First-principles data

PBEsol gives Ga substituting for Zn (site 2 of 3) in Mg2Zn3O5 (Cm) (1 in 9) (remark: doubtful: it includes the strain energy of another functional's geometry) a ΔE_sub of -0.22 eV.
revPBE gives Fe substituting for Ni (site 1 of 2) in CoNi3Si8 (Cmmm) (1 in 6) (remark: doubtful: it includes the strain energy of another functional's geometry) a ΔE_sub of -0.14 eV.
PET-MAD-S 1.6 (machine-learned potential) gives a Ga_In center (next to 3 N and 1 P) in In2PN (P3m1) (1 out of 18) a ΔE_sub of 0.25 eV.
PBEsol gives Hf substituting for Ti in L12 TiPd3 (Pm-3m) (1 in 8) a ΔE_sub of -0.86 eV.